Simulation summary

rev-vdW-DF2 gives MoCl5 adsorbed on Mo(110) precovered with 3.6 CH3 per nm² (1.12 nm² cell) (remark: a bond is so stretched that an adsorbate may be little more than its pieces; an adsorbed state may be short-lived; it may split as it lands) a net Bader charge of the adsorbate of -1.78 e, a ΔΦ (after minus before adsorption) of 1.04 eV and a highest adsorbate normal-mode frequency (harmonic approximation) of 335 1/cm.
rev-vdW-DF2 gives HCN adsorbed on the Ir(111) surface precovered with 6.8 × 10^14 CN/cm² (surface cell area 1.03 nm²) (remark: the search may have missed a lower arrangement of the layer) a net Bader charge of the adsorbate of 0.13 e, a ΔΦ (after minus before adsorption) of -0.62 eV and a highest adsorbate normal-mode frequency (harmonic approximation) of 3345 1/cm.
r2SCAN+rVV10 predicts that N2 on clean NiSi(010) (Pnma setting, b the shortest axis) (molecular adsorbate, areal density 0.89 nm⁻²) (remark: the thin slab distorts; the surface is metastable, as it has a lower form) has a net Bader charge of the adsorbate of -0.17 e and a change in surface work function due to the adsorbate of -0.07 eV.
r2SCAN+rVV10 predicts that MeSO3H adsorbed on Si(100)-(2×1), with one OH and one H on each dimer, and every OH on the same side of the row (coverage 0.85 per nm², intact) (remark: at best metastable, as a reacted form is lower in r2SCAN+rVV10) has a net Bader charge of the adsorbate of -0.06 e and an adsorption-induced vacuum level shift of -0.28 eV.
r2SCAN+rVV10 predicts that adsorbed WF6 on bare Ru(0001) (molecular adsorbate, areal density 0.99 nm⁻²) has a net Bader charge of the adsorbate of -1.10 e and a change in surface work function due to the adsorbate of 0.90 eV.
rev-vdW-DF2 gives adsorbed CHNH2 on Si-terminated C54-TiSi2(111) a net Bader charge of the adsorbate of -0.94 e, a work-function difference between the surface with and without the adsorbate, one adsorbate per 1.36 nm² of -0.47 eV and a highest adsorbate normal-mode frequency (harmonic approximation) of 3439 1/cm.
r2SCAN+rVV10 gives SiH2Cl2 on unpassivated GaN(10-10) (molecular adsorbate, areal density 1.01 nm⁻²) (remark: at best metastable, as a reacted form is lower in r2SCAN+rVV10) a net Bader charge of the adsorbate of 0.05 e and an adsorption-induced vacuum level shift of -0.96 eV.
rev-vdW-DF2 gives Al(MeCp)Cl adsorbed on Al/Sc-terminated Al3Sc(111) a net Bader charge of the adsorbate of -0.66 e, a work-function difference between the surface with and without the adsorbate, one adsorbate per 1.16 nm² of -0.27 eV and a highest adsorbate normal-mode frequency (harmonic approximation) of 3122 1/cm.
rev-vdW-DF2 gives CHCCHCHCHC on the (111) surface of platinum a net Bader charge of the adsorbate of -0.18 e, a work-function difference between the surface with and without the adsorbate, one adsorbate per 1.29 nm² of -0.90 eV and a highest adsorbate normal-mode frequency (harmonic approximation) of 3087 1/cm.
rev-vdW-DF2 predicts that Zn(N(CH3)2) adsorbed on W(110) has a net Bader charge of the adsorbate of -0.32 e, a work-function difference between the surface with and without the adsorbate, one adsorbate per 1.14 nm² of -0.67 eV and a highest adsorbate normal-mode frequency (harmonic approximation) of 2981 1/cm.
rev-vdW-DF2 gives CF2C(O)CC(O)O on the (111) surface of copper a net Bader charge of the adsorbate of -1.40 e, a work-function difference between the surface with and without the adsorbate, one adsorbate per 0.9 nm² of 0.69 eV and a highest adsorbate normal-mode frequency (harmonic approximation) of 1651 1/cm.
rev-vdW-DF2 gives PO on Al-terminated Al3Ta(110) a net Bader charge of the adsorbate of -1.73 e, a work-function difference between the surface with and without the adsorbate, one adsorbate per 1.4 nm² of 0.43 eV and a highest adsorbate normal-mode frequency (harmonic approximation) of 691 1/cm.
rev-vdW-DF2 gives the Si-terminated HfSi(210) slab with CH2NH2 adsorbed (bulk axes b < c < a) a net Bader charge of the adsorbate of -0.42 e, a work-function difference between the surface with and without the adsorbate, one adsorbate per 1.07 nm² of -0.72 eV and a highest adsorbate normal-mode frequency (harmonic approximation) of 3473 1/cm.
r2SCAN+rVV10 predicts that dicobalt hexacarbonyl tert-butylacetylene adsorbed on fluorinated monoclinic HfO2(-111), with 18.3 F per nm² (molecular adsorbate, areal density 0.76 nm⁻²) (remark: the surface is metastable, as it has a lower form; a bond of the surface opens) has a net Bader charge of the adsorbate of 0.07 e and an adsorption-induced vacuum level shift of -0.97 eV.
r2SCAN+rVV10 predicts that adsorption system of CO2 on hydroxylated ZrO2(-111) (monoclinic phase), 4.5 bridging OH nm^-2 (molecular adsorbate, areal density 0.75 nm⁻²) (remark: a bond of the surface opens) has a net Bader charge of the adsorbate of -0.22 e and an adsorption-induced vacuum level shift of 0.40 eV.
rev-vdW-DF2 predicts that CH2C adsorbed on Si-terminated TiSi(210) (axes b < c < a) has a net Bader charge of the adsorbate of -1.33 e, a work-function difference between the surface with and without the adsorbate, one adsorbate per 0.97 nm² of -0.09 eV and a highest adsorbate normal-mode frequency (harmonic approximation) of 3053 1/cm.